Computed values

1. Ca12Sn2SiGeO4 (Pmm2): vdW-DF-cx (remark: doubtful: it includes the strain energy of another functional's geometry) mixing energy relative to Ca$_{6}$SnGeO$_{2}$ and Ca$_{6}$SnSiO$_{2}$ in the Pmma structure -0.049 meV atom⁻¹